Computed values

formula  symmetry  system  functional  remark  electron effective mass [m0]
orthorhombic TiSi3O8  Immm  -  PBE  -  1.51
orthorhombic Li4SiO4  Cmcm  -  PBE  -  0.62
triclinic ordered Sc0.125In0.375Ga0.5N  P1  -  PBEsol  -  0.13
monoclinic ordered Ga0.5Al1.5BAs2P  Cm  -  r2SCAN+rVV10  -  0.29
monoclinic Cd4Zn2Te3S3  C2  -  WC  -  0.08
orthorhombic TlInS2  I222  -  LDA  doubtful  0.49
monoclinic GeSn2S3Se3  Cm  ultrathin sheet, 1L nanosheet  LDA  -  0.31
monoclinic ordered LiGa0.5Al0.25In0.25O2  C2  -  AM05  -  0.44
SiGe5N8  R-3m  -  GLLB-SC  -  0.23
monoclinic ordered Sc0.4In0.2Al0.2Ga0.2N  Cm  -  vdW-DF-cx  -  0.53
HfZrO4  I41/a  -  optB88-vdW  -  0.84
trigonal Cs3Sn2PbBr9  P-3m1  -  PBEsol  -  0.12
PtS2  P-3m1  sheet, 1 layer  LDA  -  0.36
NaLi3TiSe4  P-43m  -  PBEsol  doubtful  1.66
monoclinic ordered InTe0.25Se0.25S0.5  Pm  ultrathin sheet, 2 ML  LDA  -  0.17
monoclinic Na3InCo2O6  C2/m  -  LDA  -  1.86
triclinic Be4La2YScO10  P1  -  PBE  doubtful  2.96
monoclinic ordered In0.25Al0.75As0.75Sb0.25  Cm  -  PBE  -  0.09
CdI2-type HfS2  -  ultrathin sheet, 3 ML  LDA  -  0.42
CdGa2O4  R3m  -  PBEsol  -  0.20
HfZrBr8  P2  -  LDA  -  2.79
trigonal ordered GaSe0.5S0.5  P3m1  -  PBE+D3  -  0.17
CdPSe3  R-3  sheet, 1 layer  rev-vdW-DF2  -  0.17
ScInN2  P3m1  -  LDA  -  0.20